First-principles data

Formula	Space group	Case	Functional	Remark	Work function [eV]
magnesium bismuth nitride (Mg<sub>6</sub>Bi<sub>2</sub>N)	Fm-3m	(111) slab, 15.6 Å film	mTASK	-	2.66
ZrPd<sub>4</sub>Al<sub>3</sub> intermetallic	R-3m	(10-10) slab, 5.0 Å film	HSEsol	-	4.44
BaZnGa	P63/mmc	(11-20) surface, 10.9 Å film	DFT-PBEsol	-	2.94
Ni<sub>2</sub>AuCu<sub>8</sub> intermetallic	-	(001) thin film, about 11 Å thick (on the ordered crystal's own axes)	hybrid DFT (HSE06)	-	4.29
TaBSe	R-3m	freestanding sheet, 1 layer	DFT (LDA)	doubtful	4.99
hafnium iridium gallium germanide (Hf<sub>3</sub>Ir<sub>3</sub>GaGe<sub>2</sub>)	P-62m	(10-10) slab, 11.3 Å film	DFT-PBEsol	-	4.13
TiTa2Mo3	P4/mmm	(110) surface, 6.7 Å film	DFT-PBEsol	-	4.75
RhAl<sub>3</sub> intermetallic	P6<sub>3</sub>/mmc	(0001) slab, 11.6 Å film	DFT (r2SCAN)	-	3.98